formula; space group; system; functional; result
tetragonal CdCu2Se4Si; I-42m, no. 121; free carriers (electrons); HSE06 with spin–orbit coupling; "600 K Seebeck coefficient when doped to 1e+18 carriers per cubic centimeter -334 μV/K; 600 K Seebeck coefficient when doped to 1e+19 carriers per cubic centimeter -155 μV/K; 600 K Seebeck coefficient when doped to 1e+20 carriers per cubic centimeter -51 μV/K"
Zn2Si2SbAs3; C2; electrons; HSE06 with spin–orbit coupling; "600 K Seebeck coefficient when doped to 1e+18 carriers per cubic centimeter -439 μV/K; 600 K Seebeck coefficient when doped to 1e+19 carriers per cubic centimeter -267 μV/K; 600 K Seebeck coefficient when doped to 1e+20 carriers per cubic centimeter -169 μV/K; 600 K Seebeck coefficient when doped to 1e+21 carriers per cubic centimeter -82 μV/K"